DFT results

Formula  Symmetry  Case  Functional  Remark  Result
NiAl  Pm-3m, no. 221  F bound to the Ni vacancy  PBEsol on rescaled r2SCAN geometries  not checked against measurements  log₁₀(N_vac/N_host) for a trapped F fraction of 0.5 at T = 100 °C -29.3; log₁₀(N_vac/N_host) for a trapped F fraction of 0.5 at T = 400 °C -16.6; log₁₀(N_vac/N_host) for a trapped F fraction of 0.5 at T = 800 °C -10.7
Cu at the Mo(110)/β-Si₃N₄(0001) coincidence interface  -  interfacial solute density of one atom per 1.05 nm², 15:2 surface cells in coincidence at 19.5°, Si₃N₄ side strained by 3.6% and 1.5%  RPBE  not checked against measurements; an idealized interface, with no sites tried inside the Si3N4  ΔE_seg for the most stable segregation site, bulk Mo substitutional reference (negative = attractive) -1.13 eV
HfSiO4  I41/amd  B on Si's site, charge 0, spin 1/2, about Cs symmetry, nucleus: Hf with 8 O at 2.06 to 2.30 Å, 2.3 Å from the atom with the most spin  DD-PBE0 on HSE06 geometries  -  Voronoi atomic spin population ρ -0.006 electrons
copper (100) surface, bare before adsorption, with 15.8 × 10¹⁴ H atoms/cm² adsorbed  -  removal of one surface atom as Cu(g), 1.01 nm² slab cell  RPBE//r2SCAN+rVV10  not checked against measurements; a rebuilt layer, which a real surface needn't reach; an upper bound  energy required for removal at the least strongly held site found, any ligands being taken from the surface 2.84 eV
free-standing monolayer 2H-WSe₂ with a vacancy on the W site and an adjacent adsorbed H atom  -  -  HSE06  such values missed their lab check  E(+/0) - E_VBM 0.21 eV; E_CBM - E(+/0) 1.86 eV; ε(+1/0) vs. vacuum -5.26 eV; E(0/-) - E_VBM 1.13 eV; E_CBM - E(0/-) 0.95 eV; ε(0/-1) vs. vacuum -4.34 eV
thermal-mode ALD of MoSi₂, step 1 MoO₂Cl₂, step 2 SiH₃Cl, on the Si-terminated tetragonal MoSi₂(112) growth surface  -  doses: 10 Pa for 2 s then 100 Pa for 10 s, with 5 s purges  a mean-field microkinetic model on r2SCAN+rVV10//rev-vdW-DF2 (worse than guessing on published processes)  this model missed its lab check; some by-products' volatility is assumed; saturation is unsure, as dense layers rebuild the surface; no growth of MoSi2, with solid SiO2 favoured; that may be false, as this functional puts deposition too far uphill; not yet steady  net Mo gain per ALD cycle at a substrate temperature of 100 °C 0.014 atoms/nm²; net Si gain per ALD cycle at a substrate temperature of 100 °C 0.00 atoms/nm²; net Mo gain per ALD cycle at a substrate temperature of 200 °C 0.00 atoms/nm²; net Si gain per ALD cycle at a substrate temperature of 200 °C 0.0071 atoms/nm²
fully strained (unrelaxed in-plane) epitaxial Cu layer on Pd(110)  -  -  RPBE  the same calculation in r2SCAN+rVV10 missed its lab check on wetting; the program warned about an electronic state; the slab's magnetism may be an artefact  per-atom energy of deposited monolayer 1 relative to the unstrained bulk metal (negative if the film wets the substrate) -0.22 eV; formation energy of the first monolayer per unit area, from the bulk metal and the bare substrate -0.31 J m-2; −E_ads per atom for the first monolayer, relative to free atoms (positive = bound) 3.25 eV; overlayer-to-subsurface energy difference per atom, E_sub − E_surf, for the first ML capped by one substrate layer 0.04 eV
wz-GaN with a cation-site Sc concentration of 50%  -  (0001) film, +3% biaxial strain, Ga₂₄Sc₂₄N₄₈ SQS cell, homogeneous polarization switching via the h-BN-like structure  PBEsol  not checked against measurements  barrier height for polarization switching 49.0 meV per formula unit; energy of the switched state referenced to the as-built state, dopants staying on the same sites 1.9 meV per formula unit
gaseous ZrCp2Cl2⁻  -  doublet, anion of: dichlorobis(cyclopentadienyl)zirconium  ωB97X-D3(BJ)  -  Hirshfeld charge on Zr 0.36 e; Hirshfeld (stockholder) charge per cyclopentadienyl fragment -0.29 e; Hirshfeld partial charge on each chlorine atom -0.39 e; unpaired spin population on zirconium from Hirshfeld analysis 0.63; lowest Hirshfeld spin population on one cyclopentadienyl ligand 0.13; highest Hirshfeld spin population on one cyclopentadienyl ligand 0.14
bare TiN(100)  -  reaction MoO2Cl2 → MoO2Cl* + Cl* at a full inhibitor layer of 1-hexyne (bound by BuCCH → C6H9* + ½ H2; 5.6 per nm²), 1.78 nm² cell  optB88-vdW//r2SCAN+rVV10  not checked against measurements  reaction energy to the adsorbed products, relative to the separated reactants -2.37 eV
otherwise H-passivated Si(001)-2×1 surface with non-rebonded SB steps  -  reaction Br* + H* → HBr(g) (recombinative desorption) at two neighbouring atoms of a step's edge (Ge-Br and Ge-H), in-plane supercell area 4.73 nm²  r2SCAN+rVV10  not checked against measurements; a state with two lone dangling bonds may have a lower, spin-polarized form; its electronic state is in doubt  reaction energy with products at infinite separation 2.54 eV; desorption energy of the gas-phase product 0.15 eV
Al(C₂H₅)Br(ads) → AlBr(ads) + C₂H₅(ads) on γ-TiAl(110) with Al termination  -  -  optB88-vdW//rev-vdW-DF2  the same calculation in rev-vdW-DF2 missed its lab check  activation barrier relative to the adsorbed reactant 0.39 eV
polar orthorhombic (Pca21) Hf0.5Zr0.5O2 with Sc on 6.25% of the cation sites and compensating vacancies on 1.56% of the O sites  -  (111) film at 0% biaxial strain, one quasi-random Hf15Zr15Sc2O63 cell  r2SCAN+rVV10  not checked against measurements  calculated band gap (counting any defect levels) 3.88 eV
TiO₂ (rutile)  -  pseudomorphic (001) layer on MoO₂, SG I-4, ideal rutile axes a ≤ b  LDA  not checked against measurements  unit-cell dimension a 4.814 Å; unit cell parameter b 4.814 Å; c 2.848 Å; formula-unit volume 33.00 Å^3
H atom adsorbed on the surface of a freestanding 1T-ZrS₂ monolayer  -  -  HSE06  such sites, shapes and spins missed their lab check  h_H above the outer atomic plane (q = -1) 0.78 Å; Bader partial charge on the H atom, cell charge -1 -0.33 e
SiCl₂* → SiCl* + Cl* step on the Ni-terminated δ-Ni₂Si(100) slab (axes b < a < c)  -  -  harmonic transition-state theory on rev-vdW-DF2  this method missed its lab check on barriers  log10 k_fwd (s⁻¹) at 200 °C 11.6; log10 k_fwd (s⁻¹) at 300 °C 11.8; log10 k_fwd (s⁻¹) at 400 °C 11.9; log10 of the reverse reaction rate per site in s⁻¹ at unit coverages and 300 °C 10.3; log10 of the reactive sticking coefficient at 300 °C 0.0
non-crystalline SiO₂ with 4.1 surface OH groups per square nanometer  -  reaction O-H* + RuO4 → O-RuO3(OH)* at a full inhibitor layer of butanoic acid (bound by nPrCOOH + OH* → C4H7O2* + H2O; 3.4 per nm²), in-plane cell area 1.45 nm²  r2SCAN+rVV10  not checked against measurements; an unconfirmed saddle; one patch of a glass that a learned potential made; the slab has a lower form  transition-state energy referenced to the reactants at infinite separation 1.43 eV; activation barrier from the adsorbed state 1.99 eV; ΔE_TS, inhibited minus uninhibited surface, each at its best site 0.79 eV
Si  Fd-3m, no. 227  one-dimensional strain normal to (100), laterally clamped  r2SCAN  -  energy relative to the unstrained structure at 1.2% tensile strain 1.5 meV per atom; energy relative to the unstrained structure at 3% tensile strain 9.4 meV per atom; energy relative to the unstrained structure at 6% tensile strain 36.7 meV per atom; energy relative to the unstrained structure at 9% tensile strain 80.7 meV per atom; energy relative to the unstrained structure at 12% tensile strain 139.9 meV per atom; energy relative to the unstrained structure at 15% tensile strain 213.0 meV per atom
ScSi  Cmcm, no. 63  scandium-on-silicon antisite defect  RPBE + defect scattering theory  not checked against measurements  isotropic average of the dilute-limit defect resistivity per at.% 79.5 μΩ cm per at.%
InGaZnO₄  P2/m, no. 10  oxygen–magnesium defect pair (Oᵢ–Mg(Zn)), Ga and Zn ordered in rows, charge +1, spin 1/2, about Cs symmetry, nucleus: Ga with 5 O at 1.87 to 2.14 Å, 4.49 Å from the atom with the most spin, mean of 2 alike  DD-PBE0 on HSE06 geometries  -  ⁶⁹Ga nuclear quadrupole coupling eQV_zz/h -9.83 MHz; Voronoi atomic spin population ρ 0.000 electrons
a-In–Ga–Zn–O with cation ratio In:Ga:Zn = 1:1:2  -  Zn atom (bonded to 5 O; 3.98 Å from the defect) at interstitial H (charge -1; as H on metal; nearest metals Zn at 1.7 Å, Ga at 1.7 Å, Zn at 2.9 Å, Zn at 3.0 Å and In at 3.3 Å)  HSE06 on r2SCAN geometries  such values missed their lab check; a learned potential made the glass; usually not the lowest form at this charge; includes a lasting rearrangement of the glass  ⁶⁷Zn quadrupolar coupling constant C_Q 17.4 MHz
wurtzite Zn0.67Mg0.33O with Zr on 4.17% of the cation sites and compensating vacancies on 4.17% of the cation sites  -  stress-free, one quasi-random Zn28Mg16Zr2O48 cell, single domain  PBEsol  not checked against measurements  e33 1.58 C m⁻²; e31 -0.47 C m⁻²; e15 -0.37 C m⁻²; e31,f -1.63 C m⁻²
gaseous NbF4(NCO)  -  name: tetrafluoro(isocyanato)niobium  ωB97M-V//ωB97X-D3(BJ)  -  Nb-centred 4d character of the orbital holding the additional electron in the structurally relaxed anion 68 %; F-centred 2p character of the orbital holding the additional electron in the structurally relaxed anion 15 %; fraction of the relaxed anion's excess-electron orbital outside the occupied free-atom shells 8 %; root-mean-square orbital radius r_rms of the excess electron (relaxed anion) 1.6 Å
hydroxylated (-111) face of monoclinic-phase ZrO₂ bearing 4.5 bridging OH groups per square nanometer  -  Zr atom (in C9H17N2Zr; bonded to 2 N and 5 C, and to 2 O of the surface) of the adsorbed product of the step O-H* + ZrCp(NMe2)3 → O-Zr(C5H5)(NMe2)2* + HNMe2, θ = 0.75 nm⁻²  HSE06 ΔSCF on r2SCAN+rVV10 geometries  its lab check passed, but had no case like this; its calibration, in a metal, may not carry over; the product may have lower forms; less sure for a transition metal in a compound  Zr 3d5/2 binding energy (referenced to the vacuum level of the adsorbate-free surface, calibrated to one measured line) 185.63 eV